Relaxed structures from a DFT study of interstitial C at the coincidence interface of IrAl(110) with O-terminated α-quartz SiO2(0001)

They can include metastable forms and reference structures, such as a clean host or a free molecule. Learned potentials proposed many of the starting structures, and made any amorphous part.

A periodic cell (Al63CIr63O72Si30), relaxed in r2SCAN with the first 38 atoms held:
229
Lattice="0 8.4671 0 -14.9678 0 0 -0.5509 -0.9643 24.3807" pbc="T T T"
Al -13.237 5.798 0.03
Ir -11.654 3.869 0.143
Al -4.306 5.952 0.079
Ir -8.662 8.091 0.149
Ir -5.742 3.913 0.219
Ir -14.893 3.962 0.206
Ir -8.649 4.043 0.19
Ir -2.746 4.045 0.237
Ir -14.695 8.234 0.212
Ir -11.917 8.236 0.198
Ir -2.844 8.154 0.217
Ir -5.69 8.269 0.213
Si -12.215 1.579 21.498
Si -9.733 5.807 21.552
Si -14.733 5.739 21.717
Si -7.29 1.727 21.75
Si -2.18 1.705 21.793
Si -4.706 5.992 21.775
O -13.592 0.952 21.983
O -0.994 4.904 22.312
O -10.976 5.304 22.412
O -5.91 1.82 22.624
O -8.476 5.984 22.592
O -3.346 6.146 22.655
O -8.473 1.477 22.832
O -11.264 1.665 22.831
O -3.3 1.253 22.92
O -0.937 1.65 22.893
O -5.817 5.534 22.92
O -13.713 5.913 22.992
Al -14.182 0.908 23.604
Al -2.096 5.154 23.636
Al -4.886 0.878 23.799
Al -7.585 5.045 23.811
Al -10.874 5.057 24.145
Al -10.785 0.637 24.218
Al -1.925 0.715 24.338
Al -7.863 0.76 24.372
Ir -8.785 1.674 2.149
Al -13.242 3.776 2.09
Al -10.246 3.803 2.136
Al -10.272 8.026 2.074
Al -1.274 8.032 2.143
Ir -14.774 1.725 2.193
Ir -11.75 1.683 2.181
Ir -5.789 1.699 2.207
Ir -2.794 1.689 2.18
Al -7.271 3.813 2.172
Al -4.276 3.792 2.191
Al -1.304 3.826 2.223
Ir -14.751 5.917 2.181
Ir -11.769 5.914 2.155
Ir -8.79 5.927 2.179
Ir -5.794 5.925 2.19
Ir -2.777 5.949 2.23
Al -7.27 8.021 2.167
Al -13.281 8.054 2.212
Al -4.286 8.053 2.219
Al -13.264 1.708 4.243
Al -10.295 1.699 4.233
Al -7.288 1.696 4.244
Al -1.301 1.707 4.242
Al -13.278 5.934 4.235
Al -10.27 5.934 4.236
Al -7.305 5.938 4.25
Al -4.292 1.702 4.259
Ir -14.759 3.813 4.3
Ir -11.777 3.822 4.275
Ir -8.784 3.798 4.277
Ir -5.795 3.817 4.297
Ir -2.801 3.822 4.3
Al -4.297 5.942 4.252
Al -1.284 5.946 4.265
Ir -11.772 8.036 4.28
Ir -5.797 8.044 4.297
Ir -14.774 8.063 4.295
Ir -8.796 8.054 4.276
Ir -2.786 8.052 4.306
Ir -14.777 1.7 6.373
Ir -11.784 1.705 6.363
Ir -8.794 1.703 6.354
Ir -5.793 1.688 6.36
Ir -2.803 1.708 6.352
Al -13.29 3.828 6.418
Al -10.288 3.824 6.403
Al -7.275 3.822 6.411
Al -4.315 3.822 6.406
Al -1.295 3.825 6.409
Ir -11.784 5.936 6.359
Ir -8.79 5.929 6.355
Ir -5.799 5.942 6.364
Ir -2.802 5.936 6.36
Ir -14.778 5.952 6.366
Al -7.301 8.05 6.41
Al -13.277 8.058 6.421
Al -10.302 8.053 6.397
Al -4.283 8.055 6.42
Al -1.316 8.064 6.442
Ir -8.785 3.838 8.443
Ir -2.823 3.84 8.422
Ir -8.813 8.056 8.436
Al -10.297 1.704 8.49
Al -7.287 1.725 8.466
Al -4.281 1.706 8.507
Al -1.346 1.715 8.506
Al -13.276 1.758 8.497
Ir -14.818 3.844 8.465
Ir -11.768 3.842 8.457
Ir -5.77 3.823 8.462
Al -13.324 5.921 8.492
Al -7.28 5.925 8.524
Al -10.286 5.958 8.5
Al -4.298 5.96 8.497
Al -1.34 5.979 8.511
Ir -11.801 8.043 8.5
Ir -14.759 8.076 8.492
Ir -5.815 8.051 8.462
Ir -2.815 8.081 8.477
Ir -8.805 1.715 10.487
Ir -5.774 1.679 10.485
Ir -14.836 1.769 10.492
Ir -11.713 1.768 10.548
Ir -8.757 5.964 10.545
Al -7.328 -0.359 10.616
Ir -2.855 1.543 10.632
Al -10.255 3.895 10.63
Ir -14.784 5.869 10.581
Ir -11.861 5.864 10.558
Ir -5.79 5.898 10.551
Ir -2.836 6.152 10.568
Ir -13.304 -0.25 10.806
Ir -4.128 3.85 10.939
Ir -1.468 3.83 10.875
Al -10.331 7.932 11.1
Al -7.227 3.639 11.167
Al -13.301 3.673 11.198
Al -1.192 -0.359 11.305
Al -4.512 7.943 11.315
C -13.499 6.701 11.848
Al -7.29 5.889 12.549
Al -10.05 1.7 12.573
Al -4.578 1.815 12.616
Al -2.219 5.141 12.815
Al -1.117 2.19 12.851
Al -12.277 5.611 12.941
O -10.335 -0.038 13.013
O -7.498 4.146 13.021
O -4.832 -0.001 13.101
O -1.126 0.233 13.087
O -12.998 3.995 13.084
O -2.25 3.624 13.811
O -9.521 2.628 13.917
O -6.825 6.838 13.872
O -14.83 2.381 14.05
O -2.069 6.438 13.965
O -4.513 2.416 14.217
Si -8.399 3.69 14.344
O -11.638 6.444 14.253
Si -5.79 -0.523 14.362
Si -13.768 3.468 14.472
Si -10.892 7.84 14.459
Si -1.357 7.786 14.46
O -6.643 0.718 14.934
Si -3.481 3.421 14.886
O -9.098 5.035 14.907
O -11.855 0.506 15.079
O -14.417 4.821 15.069
O -4.222 4.817 15.207
O -2.203 0.357 15.382
O -15.025 7.344 15.356
O -12.628 2.959 15.499
O -7.377 3.16 15.474
O -4.864 7.354 15.546
O -9.666 7.544 15.472
Si -6.871 1.773 16.128
Si -9.336 6.09 16.116
Si -12.022 1.642 16.218
O -2.752 2.85 16.201
Si -14.527 6.014 16.155
Si -4.424 6 16.29
Si -2.162 1.403 16.612
O -13.092 6.28 16.836
O -10.579 1.957 16.868
O -5.501 2.002 16.959
O -7.984 6.269 16.962
O -3.036 6.287 17.039
O -8.013 1.244 17.137
O -0.662 1.614 17.132
O -10.543 5.577 17.066
O -0.577 5.547 17.332
O -13.042 1.145 17.37
O -5.503 5.56 17.412
O -3.163 0.902 17.775
Si -9.429 1.427 17.879
Si -11.943 5.772 17.855
Si -6.967 5.7 18.064
Si -1.965 5.782 18.12
Si -14.416 1.417 18.172
Si -4.615 1.475 18.202
O -9.821 -0.005 18.507
O -12.356 4.369 18.545
O -7.447 4.254 18.586
O -5.371 0.238 18.881
O -2.484 4.447 18.878
O -11.803 6.867 19.029
O -14.751 0.136 19.09
O -9.299 2.491 19.088
O -14.306 2.731 19.101
O -1.814 6.929 19.235
O -4.437 2.687 19.254
O -6.957 6.692 19.347
Si -10.792 -0.534 19.688
Si -8.42 3.666 19.734
Si -13.268 3.794 19.754
Si -3.493 3.788 19.947
Si -6.196 -0.528 20.013
Si -0.905 -0.498 20.05
O -11.589 0.709 20.299
O -9.38 4.798 20.333
O -14.093 5.003 20.433
O -4.472 4.885 20.631
O -7.227 0.48 20.721
O -1.911 0.624 20.651
O -12.382 3.071 20.884
O -7.495 3.099 20.938
O -9.954 7.257 20.877
O -2.615 3.077 21.113
O -5.149 7.394 21.132
O -15.174 7.221 21.279

A periodic cell (Al63CIr63O72Si30), relaxed in r2SCAN with the first 38 atoms held:
229
Lattice="0 8.4671 0 -14.9678 0 0 -0.5509 -0.9643 24.3807" pbc="T T T"
Al -13.237 5.798 0.03
Ir -11.654 3.869 0.143
Al -4.306 5.952 0.079
Ir -8.662 8.091 0.149
Ir -5.742 3.913 0.219
Ir -14.893 3.962 0.206
Ir -8.649 4.043 0.19
Ir -2.746 4.045 0.237
Ir -14.695 8.234 0.212
Ir -11.917 8.236 0.198
Ir -2.844 8.154 0.217
Ir -5.69 8.269 0.213
Si -12.215 1.579 21.498
Si -9.733 5.807 21.552
Si -14.733 5.739 21.717
Si -7.29 1.727 21.75
Si -2.18 1.705 21.793
Si -4.706 5.992 21.775
O -13.592 0.952 21.983
O -0.994 4.904 22.312
O -10.976 5.304 22.412
O -5.91 1.82 22.624
O -8.476 5.984 22.592
O -3.346 6.146 22.655
O -8.473 1.477 22.832
O -11.264 1.665 22.831
O -3.3 1.253 22.92
O -0.937 1.65 22.893
O -5.817 5.534 22.92
O -13.713 5.913 22.992
Al -14.182 0.908 23.604
Al -2.096 5.154 23.636
Al -4.886 0.878 23.799
Al -7.585 5.045 23.811
Al -10.874 5.057 24.145
Al -10.785 0.637 24.218
Al -1.925 0.715 24.338
Al -7.863 0.76 24.372
Al -13.237 3.766 2.087
Al -10.236 3.793 2.132
Ir -11.759 5.905 2.148
Al -10.265 8.018 2.073
Al -1.268 8.024 2.145
Ir -14.768 1.717 2.196
Ir -11.741 1.674 2.178
Ir -8.773 1.666 2.15
Ir -5.776 1.689 2.218
Ir -2.783 1.68 2.192
Al -7.26 3.803 2.174
Al -4.267 3.781 2.195
Al -1.299 3.816 2.226
Ir -14.745 5.909 2.182
Ir -8.776 5.919 2.178
Ir -5.779 5.916 2.2
Ir -2.769 5.941 2.237
Al -13.276 8.045 2.211
Al -7.258 8.012 2.168
Al -4.276 8.046 2.224
Al -13.253 1.694 4.241
Al -10.28 1.684 4.228
Al -13.263 5.92 4.228
Al -10.259 5.92 4.225
Al -7.287 5.923 4.247
Al -7.272 1.683 4.252
Al -4.272 1.69 4.277
Al -1.284 1.693 4.252
Ir -14.746 3.799 4.301
Ir -11.762 3.807 4.263
Ir -8.767 3.784 4.274
Ir -5.774 3.801 4.314
Ir -2.784 3.805 4.315
Al -4.277 5.926 4.262
Al -1.267 5.932 4.269
Ir -14.76 8.048 4.298
Ir -11.758 8.02 4.272
Ir -8.778 8.041 4.274
Ir -5.777 8.03 4.313
Ir -2.77 8.041 4.324
Ir -11.765 1.681 6.345
Ir -11.766 5.916 6.344
Ir -8.771 5.909 6.338
Ir -14.756 1.677 6.383
Ir -8.778 1.686 6.354
Ir -5.771 1.671 6.39
Ir -2.774 1.695 6.386
Al -13.265 3.803 6.406
Al -10.272 3.799 6.39
Al -7.258 3.799 6.413
Al -4.283 3.805 6.437
Al -1.267 3.802 6.424
Ir -14.75 5.931 6.365
Ir -5.778 5.923 6.375
Ir -2.771 5.915 6.373
Al -13.257 8.038 6.427
Al -10.284 8.036 6.387
Al -7.284 8.035 6.413
Al -4.258 8.039 6.437
Al -1.278 8.046 6.458
Ir -11.748 3.808 8.429
Ir -8.765 3.807 8.442
Ir -8.79 8.04 8.426
Al -13.241 1.714 8.494
Al -10.313 1.683 8.499
Al -7.289 1.703 8.477
Al -4.247 1.676 8.522
Ir -14.767 3.816 8.468
Ir -5.758 3.83 8.502
Ir -2.78 3.818 8.492
Al -13.289 5.906 8.501
Al -10.25 5.931 8.451
Al -7.287 5.908 8.493
Al -4.271 5.947 8.473
Al -1.264 5.938 8.504
Ir -14.719 8.046 8.52
Ir -11.764 8.036 8.477
Ir -5.801 8.023 8.491
Ir -2.776 8.046 8.487
Al -1.285 1.683 8.557
Ir -11.761 5.837 10.441
Ir -14.708 1.746 10.521
Ir -8.842 1.67 10.489
Ir -5.778 1.683 10.492
Ir -8.73 5.943 10.526
Al -7.35 -0.368 10.624
Ir -11.761 1.743 10.58
Al -10.252 3.852 10.631
Ir -14.786 5.887 10.552
Ir -5.712 5.924 10.609
Ir -2.825 6.165 10.561
Ir -2.841 1.461 10.659
Ir -13.264 -0.409 10.892
Ir -4.12 3.753 10.871
Ir -1.359 3.792 10.904
Al -7.363 3.623 11.126
Al -13.264 3.757 11.2
Al -10.437 7.89 11.154
Al -4.514 8.006 11.293
Al -0.967 -0.354 11.362
C -4.197 5.349 11.902
Al -10.049 1.667 12.588
Al -4.601 1.771 12.64
Al -7.38 5.884 12.567
Al -12.85 6.092 12.593
Al -1.092 2.246 12.891
Al -2.247 5.145 12.86
O -10.369 -0.058 13.017
O -7.516 4.129 13.005
O -13.153 4.313 13.007
O -4.855 -0.019 13.102
O -1.077 0.304 13.129
O -2.277 3.627 13.843
O -9.506 2.577 13.932
O -2.017 6.487 13.942
O -6.873 6.843 13.867
O -14.754 2.485 14.016
O -12.14 6.698 14.034
O -4.564 2.451 14.202
Si -8.418 3.674 14.334
Si -5.831 -0.526 14.358
Si -13.755 3.649 14.416
Si -11.131 7.875 14.396
Si -1.355 7.841 14.481
O -6.672 0.731 14.916
Si -3.53 3.439 14.896
O -9.15 5.017 14.862
O -11.909 0.676 15.007
O -14.517 4.889 15.111
O -4.251 4.842 15.215
O -2.253 0.394 15.374
O -12.58 3.14 15.418
O -15.049 7.427 15.421
O -9.974 7.421 15.433
O -7.388 3.183 15.474
O -4.897 7.373 15.541
Si -6.913 1.779 16.119
Si -9.459 6.037 16.087
Si -12.062 1.792 16.161
O -2.84 2.86 16.225
Si -14.562 6.077 16.195
Si -4.478 6.018 16.298
Si -2.226 1.421 16.623
O -10.628 2.024 16.869
O -13.113 6.311 16.858
O -8.106 6.294 16.928
O -5.557 2.001 16.971
O -8.084 1.241 17.089
O -0.736 1.664 17.146
O -10.606 5.454 17.065
O -3.104 6.296 17.076
O -13.113 1.287 17.289
O -5.604 5.592 17.372
O -0.614 5.616 17.374
O -3.219 0.887 17.775
Si -9.487 1.441 17.858
Si -11.985 5.732 17.864
Si -7.069 5.727 18.024
Si -14.467 1.441 18.149
Si -2.015 5.801 18.146
Si -4.664 1.471 18.207
O -9.889 0.001 18.465
O -12.442 4.329 18.52
O -7.519 4.271 18.55
O -5.423 0.232 18.874
O -2.512 4.442 18.876
O -14.78 0.108 19.014
O -11.796 6.81 19.047
O -9.315 2.467 19.094
O -14.367 2.695 19.161
O -4.465 2.678 19.262
O -7.033 6.707 19.318
O -1.875 6.931 19.279
Si -10.807 -0.552 19.679
Si -8.441 3.655 19.726
Si -13.308 3.766 19.763
Si -6.24 -0.544 20.005
Si -0.906 -0.5 20.033
Si -3.513 3.777 19.951
O -11.607 0.684 20.305
O -9.396 4.776 20.349
O -14.104 4.989 20.442
O -1.886 0.64 20.645
O -4.484 4.876 20.639
O -7.247 0.466 20.739
O -12.38 3.065 20.873
O -7.487 3.087 20.911
O -9.938 7.251 20.855
O -2.628 3.074 21.114
O -5.175 7.372 21.106
O -15.152 7.221 21.251

A slab (Al63CIr63O72Si30), relaxed in r2SCAN with the first 38 atoms held:
229
Lattice="0 8.4671 0 -14.9678 0 0 0 0 37.18" pbc="T T F"
Si -12.215 1.579 15.008
Si -9.733 5.807 15.061
Si -14.733 5.739 15.227
Si -7.29 1.727 15.259
Si -2.18 1.705 15.303
Si -4.706 5.992 15.285
O -13.592 0.952 15.493
O -0.994 4.904 15.822
O -10.976 5.304 15.922
O -5.91 1.82 16.134
O -8.476 5.984 16.102
O -3.346 6.146 16.165
O -8.473 1.477 16.342
O -11.264 1.665 16.34
O -3.3 1.253 16.43
O -0.937 1.65 16.403
O -5.817 5.534 16.43
O -13.713 5.913 16.502
Al -14.182 0.908 17.114
Al -2.096 5.154 17.146
Al -4.886 0.878 17.309
Al -7.585 5.045 17.321
Al -10.785 0.637 17.728
Al -10.874 5.057 17.655
Al -1.925 0.715 17.847
Al -7.863 0.76 17.882
Al -13.788 4.834 17.921
Ir -12.205 2.905 18.034
Al -4.857 4.988 17.969
Ir -9.213 7.127 18.039
Ir -6.293 2.949 18.109
Ir -0.476 2.998 18.096
Ir -9.199 3.079 18.081
Ir -3.297 3.081 18.127
Ir -3.395 7.19 18.108
Ir -12.468 7.272 18.088
Ir -6.241 7.305 18.103
Ir -0.278 7.27 18.103
O -8.785 2.973 6.513
O -11.353 7.251 6.541
O -6.069 7.252 6.508
O -13.94 2.916 6.644
O -3.562 3.072 6.629
O -1.343 7.321 6.62
O -4.603 2.249 7.549
O -7.073 6.503 7.527
O -12.173 6.41 7.648
O -2.258 6.451 7.625
O -9.661 2.238 7.653
O -14.809 2.133 7.756
Si -8.689 3.484 8.044
Si -11.265 7.683 8.097
Si -6.128 7.717 8.055
Si -13.859 3.382 8.191
Si -3.713 3.447 8.194
Si -1.346 7.67 8.199
O -6.768 0.635 8.505
O -9.306 4.87 8.517
O -11.974 0.527 8.655
O -14.519 4.741 8.697
O -4.417 4.788 8.688
O -2.05 0.507 8.783
O -7.416 3.15 8.98
O -9.954 7.38 8.992
O -12.582 3.053 9.117
O -4.961 7.347 9.106
O -0.109 7.289 9.159
O -2.582 3.05 9.275
Si -6.921 1.759 9.644
Si -9.426 6.001 9.657
Si -12.031 1.68 9.778
Si -14.522 5.912 9.803
Si -4.469 5.964 9.784
Si -2.073 1.651 9.913
O -10.562 1.951 10.393
O -5.515 2.028 10.405
O -13.037 6.185 10.37
O -3.012 6.206 10.443
O -7.994 6.26 10.369
O -0.61 1.882 10.551
O -8.012 1.25 10.718
O -10.498 5.494 10.756
O -13.053 1.207 10.946
O -0.546 5.467 11.015
O -5.508 5.553 10.956
O -3.106 1.2 11.083
Si -9.444 1.413 11.433
Si -11.936 5.698 11.454
Si -7.003 5.726 11.535
Si -4.59 1.519 11.633
Si -2.014 5.739 11.629
Si -14.475 1.467 11.663
O -9.861 8.438 12.018
O -12.392 4.292 12.09
O -7.5 4.296 12.091
O -5.235 0.206 12.309
O -2.579 4.404 12.344
O -14.941 0.13 12.438
O -9.313 2.476 12.64
O -11.837 6.822 12.608
O -14.357 2.675 12.728
O -1.957 6.905 12.743
O -4.505 2.664 12.773
O -6.985 6.781 12.767
Si -10.816 7.914 13.217
Si -8.435 3.672 13.255
Si -13.299 3.753 13.312
Si -6.14 7.971 13.447
Si -3.546 3.759 13.459
Si -0.986 7.943 13.508
O -11.605 0.706 13.804
O -9.402 4.804 13.839
O -14.095 4.984 13.962
O -7.147 0.54 14.161
O -1.943 0.605 14.17
O -4.499 4.859 14.161
O -12.372 3.077 14.431
O -9.95 7.267 14.401
O -7.51 3.116 14.464
O -2.626 3.065 14.602
O -5.147 7.373 14.591
O -0.203 7.2 14.695
Al -13.787 2.795 19.976
Al -10.787 2.822 20.024
Al -10.816 7.044 19.962
Al -1.822 7.047 20.03
Ir -12.288 0.703 20.077
Ir -9.327 0.693 20.051
Ir -6.336 0.717 20.11
Ir -3.339 0.709 20.079
Ir -0.348 0.744 20.089
Al -7.814 2.833 20.064
Al -4.824 2.809 20.081
Al -1.849 2.843 20.112
Ir -12.31 4.931 20.053
Ir -9.33 4.948 20.082
Ir -6.337 4.946 20.095
Ir -0.325 4.938 20.078
Ir -3.323 4.966 20.131
Al -7.815 7.039 20.06
Al -13.821 7.07 20.101
Al -4.831 7.071 20.111
Al -13.791 0.718 22.128
Al -10.829 0.706 22.133
Al -7.833 0.705 22.142
Al -1.84 0.713 22.128
Al -13.816 4.942 22.127
Al -10.804 4.945 22.133
Al -4.832 0.709 22.155
Ir -12.309 2.83 22.171
Ir -9.32 2.807 22.185
Ir -6.335 2.825 22.208
Ir -3.34 2.828 22.197
Ir -0.326 2.821 22.193
Al -7.839 4.947 22.155
Al -4.836 4.947 22.154
Al -1.82 4.95 22.162
Ir -12.303 7.044 22.179
Ir -9.334 7.061 22.189
Ir -6.336 7.051 22.206
Ir -3.325 7.054 22.208
Ir -0.341 7.07 22.188
Ir -3.332 0.69 24.249
Ir -12.309 0.703 24.272
Ir -9.328 0.698 24.285
Ir -6.341 0.692 24.275
Ir -0.324 0.699 24.258
Al -13.804 2.83 24.294
Al -10.82 2.821 24.282
Al -7.819 2.823 24.307
Al -4.827 2.82 24.294
Al -1.836 2.818 24.28
Ir -12.311 4.939 24.263
Ir -9.319 4.932 24.284
Ir -6.325 4.943 24.297
Ir -3.331 4.928 24.283
Ir -0.338 4.944 24.276
Al -4.821 7.047 24.304
Al -13.8 7.056 24.287
Al -10.834 7.058 24.315
Al -7.838 7.052 24.298
Al -1.828 7.051 24.318
Ir -3.329 2.742 26.348
Ir -0.347 2.823 26.343
Al -13.815 0.714 26.398
Al -10.825 0.708 26.438
Al -7.828 0.709 26.42
Al -4.856 0.688 26.362
Al -1.794 0.682 26.351
Ir -12.296 2.827 26.354
Ir -9.318 2.82 26.38
Ir -6.317 2.82 26.37
Al -13.812 4.939 26.401
Al -10.821 4.941 26.389
Al -7.81 4.932 26.435
Al -4.777 4.919 26.438
Al -1.881 4.929 26.425
Ir -6.342 7.05 26.386
Ir -0.305 7.047 26.389
Ir -12.33 7.062 26.41
Ir -9.327 7.052 26.394
Ir -3.333 7.064 26.368
Ir -3.32 0.637 28.371
Ir -0.395 0.766 28.446
Ir -12.331 4.869 28.43
Ir -0.336 4.949 28.439
Ir -9.353 0.735 28.507
Ir -6.254 0.738 28.461
Ir -12.337 0.864 28.469
Al -7.763 2.774 28.543
Ir -9.289 4.933 28.487
Ir -6.305 4.984 28.5
Ir -3.329 5.201 28.54
Al -13.882 2.834 28.552
Al -10.788 2.894 28.626
Al -10.812 6.943 28.611
Al -4.906 7.104 28.641
Al -1.682 7.09 28.639
Al -7.814 7.165 28.569
Ir -1.988 2.938 28.734
Ir -4.662 2.936 28.762
Ir -13.778 7.177 28.992
C -12.293 7.884 29.937
Al -4.747 1.17 30.423
Al -1.897 1.192 30.423
Al -7.823 4.98 30.373
Al -13.798 5.175 30.361
Al -10.732 0.468 30.481
Al -3.307 3.618 30.673

A slab (Al63CIr63O72Si30), relaxed in r2SCAN with the first 38 atoms held:
229
Lattice="0 8.4671 0 -14.9678 0 0 0 0 37.18" pbc="T T F"
Si -12.215 1.579 15.008
Si -9.733 5.807 15.061
Si -14.733 5.739 15.227
Si -7.29 1.727 15.259
Si -2.18 1.705 15.303
Si -4.706 5.992 15.285
O -13.592 0.952 15.493
O -0.994 4.904 15.822
O -10.976 5.304 15.922
O -5.91 1.82 16.134
O -8.476 5.984 16.102
O -3.346 6.146 16.165
O -8.473 1.477 16.342
O -11.264 1.665 16.34
O -3.3 1.253 16.43
O -0.937 1.65 16.403
O -5.817 5.534 16.43
O -13.713 5.913 16.502
Al -14.182 0.908 17.114
Al -2.096 5.154 17.146
Al -4.886 0.878 17.309
Al -7.585 5.045 17.321
Al -10.785 0.637 17.728
Al -10.874 5.057 17.655
Al -1.925 0.715 17.847
Al -7.863 0.76 17.882
Al -13.788 4.834 17.921
Ir -12.205 2.905 18.034
Al -4.857 4.988 17.969
Ir -9.213 7.127 18.039
Ir -6.293 2.949 18.109
Ir -0.476 2.998 18.096
Ir -9.199 3.079 18.081
Ir -3.297 3.081 18.127
Ir -3.395 7.19 18.108
Ir -12.468 7.272 18.088
Ir -6.241 7.305 18.103
Ir -0.278 7.27 18.103
O -8.783 2.973 6.511
O -11.352 7.251 6.539
O -6.067 7.252 6.506
O -13.939 2.916 6.643
O -3.56 3.074 6.627
O -1.343 7.323 6.618
O -4.601 2.25 7.547
O -7.072 6.504 7.526
O -12.173 6.41 7.647
O -2.258 6.452 7.622
O -9.659 2.238 7.651
O -14.808 2.133 7.753
Si -8.687 3.485 8.042
Si -11.264 7.683 8.095
Si -6.126 7.717 8.053
Si -13.859 3.382 8.19
Si -3.711 3.448 8.192
Si -1.346 7.67 8.198
O -6.765 0.637 8.502
O -9.305 4.87 8.516
O -11.972 0.528 8.652
O -14.519 4.74 8.696
O -4.415 4.789 8.687
O -2.049 0.507 8.783
O -7.415 3.15 8.978
O -9.953 7.38 8.99
O -12.582 3.053 9.117
O -4.959 7.347 9.104
O -0.108 7.288 9.157
O -2.579 3.051 9.273
Si -6.921 1.76 9.642
Si -9.426 6.001 9.655
Si -12.03 1.679 9.776
Si -14.522 5.912 9.802
Si -4.468 5.965 9.783
Si -2.071 1.652 9.912
O -10.563 1.951 10.392
O -5.516 2.028 10.405
O -13.037 6.184 10.368
O -3.011 6.207 10.443
O -7.993 6.26 10.367
O -0.609 1.883 10.55
O -8.012 1.249 10.713
O -10.497 5.494 10.754
O -13.053 1.204 10.944
O -0.546 5.468 11.014
O -5.508 5.553 10.953
O -3.106 1.202 11.082
Si -9.444 1.413 11.431
Si -11.936 5.699 11.453
Si -7.002 5.727 11.533
Si -4.589 1.521 11.632
Si -2.013 5.74 11.629
Si -14.475 1.467 11.661
O -9.861 8.439 12.018
O -12.391 4.293 12.09
O -7.498 4.297 12.092
O -5.233 0.207 12.31
O -2.579 4.405 12.343
O -14.941 0.13 12.436
O -9.311 2.477 12.638
O -11.837 6.823 12.606
O -14.355 2.674 12.726
O -1.956 6.905 12.742
O -4.505 2.666 12.772
O -6.984 6.783 12.764
Si -10.816 7.914 13.216
Si -8.434 3.673 13.255
Si -13.298 3.753 13.312
Si -6.139 7.972 13.446
Si -3.545 3.759 13.459
Si -0.986 7.943 13.507
O -11.605 0.705 13.804
O -9.402 4.803 13.839
O -14.095 4.983 13.963
O -7.146 0.54 14.161
O -1.943 0.604 14.17
O -4.498 4.86 14.161
O -12.371 3.077 14.431
O -9.95 7.266 14.4
O -7.509 3.116 14.464
O -2.626 3.065 14.601
O -5.147 7.372 14.59
O -0.202 7.2 14.694
Ir -9.329 0.692 20.048
Al -13.788 2.79 19.976
Al -10.79 2.817 20.023
Al -10.817 7.041 19.959
Al -1.823 7.042 20.029
Ir -12.292 0.698 20.082
Ir -6.334 0.715 20.108
Ir -3.335 0.706 20.082
Ir -0.349 0.738 20.096
Al -7.813 2.83 20.062
Al -4.822 2.805 20.079
Al -1.848 2.839 20.113
Ir -12.313 4.927 20.057
Ir -9.332 4.944 20.081
Ir -6.336 4.943 20.093
Ir -0.326 4.933 20.084
Ir -3.322 4.962 20.133
Al -7.814 7.035 20.055
Al -13.823 7.064 20.101
Al -4.829 7.067 20.109
Al -13.795 0.711 22.134
Al -10.831 0.702 22.129
Al -7.832 0.702 22.133
Al -1.84 0.706 22.135
Al -13.818 4.931 22.131
Al -10.806 4.937 22.131
Al -7.838 4.942 22.147
Al -4.828 0.705 22.152
Ir -12.314 2.824 22.179
Ir -9.321 2.803 22.181
Ir -6.332 2.821 22.205
Ir -3.338 2.823 22.203
Ir -0.328 2.812 22.206
Al -4.836 4.942 22.152
Al -1.822 4.942 22.166
Ir -12.306 7.034 22.186
Ir -6.335 7.046 22.201
Ir -3.323 7.048 22.211
Ir -9.335 7.059 22.182
Ir -0.342 7.059 22.197
Ir -12.311 0.699 24.281
Ir -9.327 0.697 24.275
Ir -6.338 0.689 24.265
Ir -3.332 0.682 24.256
Ir -0.326 0.69 24.278
Al -13.809 2.812 24.311
Al -10.82 2.813 24.279
Al -7.817 2.821 24.296
Al -4.827 2.815 24.298
Al -1.841 2.805 24.294
Ir -12.318 4.919 24.282
Ir -9.321 4.927 24.272
Ir -6.327 4.937 24.294
Ir -3.332 4.922 24.288
Ir -0.338 4.926 24.295
Al -13.803 7.046 24.278
Al -10.83 7.05 24.299
Al -7.836 7.047 24.283
Al -4.823 7.041 24.299
Al -1.829 7.045 24.322
Al -13.814 0.701 26.412
Al -10.812 0.687 26.412
Al -7.822 0.705 26.388
Al -4.866 0.683 26.362
Al -1.805 0.67 26.373
Ir -3.332 2.731 26.364
Ir -12.285 2.795 26.403
Ir -9.32 2.818 26.374
Ir -6.329 2.816 26.367
Ir -0.35 2.794 26.388
Al -13.814 4.923 26.411
Al -10.807 4.939 26.373
Al -7.817 4.932 26.431
Al -4.792 4.912 26.439
Al -1.896 4.912 26.421
Ir -6.345 7.046 26.377
Ir -0.3 7.044 26.399
Ir -12.334 7.059 26.397
Ir -9.327 7.052 26.373
Ir -3.334 7.06 26.371
Ir -3.348 0.634 28.383
Ir -12.287 4.906 28.428
Ir -0.39 4.949 28.444
Ir -9.337 0.721 28.481
Ir -6.29 0.733 28.454
Al -7.776 2.789 28.544
Al -13.855 2.931 28.543
Ir -9.309 4.969 28.487
Ir -6.331 4.989 28.499
Ir -3.345 5.195 28.531
Al -10.848 7.029 28.54
Ir -12.328 0.861 28.586
Ir -0.339 0.851 28.627
Al -10.76 2.916 28.589
Al -4.922 7.102 28.636
Al -1.737 7.115 28.568
Al -7.814 7.152 28.563
Ir -4.704 2.935 28.767
Ir -2.03 2.942 28.786
Ir -13.792 7.063 28.871
C -13.837 0.201 29.768
Al -4.837 1.176 30.431
Al -7.844 4.978 30.386
Al -13.796 5.132 30.358
Al -10.626 0.793 30.49
Al -2.069 1.25 30.508
Al -3.397 3.682 30.677
